Calculated properties

AuSbS2 (P-1), neutral point defect v_{S} (site 1 of 2), pure-element reservoirs, 32-atom supercell by PBEsol (remark: doubtful: it includes the strain energy of another functional's geometry) → E_f 1.33 eV
Fe3Co2Pt3Ni4 (Pm), neutral Co vacancy (next to 4 Fe, 5 Ni and 3 Pt), 24-atom cell, from the pure elements by HSE06 (remark: doubtful: it includes the strain energy of another functional's geometry) → E_f 1.91 eV
InB4N4P (R3m), neutral point defect v_{P}, pure-element reservoirs, 40-atom supercell by HSE06 (remark: doubtful: it includes the strain energy of another functional's geometry) → E_f 2.59 eV
InGa4As4Sb (Cm), neutral As vacancy (site 4 of 4), 30-atom cell, from the pure elements by r²SCAN → E_f 3.73 eV